KAuS₅ (Ibam)
functional: G0W0 with spin-orbit coupling
calculated band gap: 3.03 eV

BaZn2Si2 (I4/mmm)
functional: r²SCAN
density: 5.27 g/cm³
energy above competing phases: -15 meV/atom
cohesive energy: 3.22 eV/atom
states at Fermi level: 0.17 per eV per atom